Within PBE, orthorhombic AuLa2Ge3Si3 in Amm2, orthorhombic (P = 2 GPa) is found to have a density of electronic states g(E) within roughly 0.2 eV on either side of the Fermi level of 0.296 states/eV per atom. Within r²SCAN, hexagonal Au3CoTh2 in P-6m2, hexagonal is found to have a cell volume per atom of 22.2 Å³/atom.